{"compound": "wurtzite GaN", "space_group": "P6_3mc, #186", "system": "F(i)–F(i) pair, charge -1, spin 1/2, about Cs symmetry, nucleus: Ga with 4 N at 1.90 to 1.97 Å, 1.9 Å from the atom with the most spin, mean of 2 alike", "method": "HSE06", "remark": "the sign means little, as η is near 1", "quadrupole coupling eQVzz/h of ⁶⁹Ga [MHz]": 21.0, "field-gradient asymmetry η": 0.98}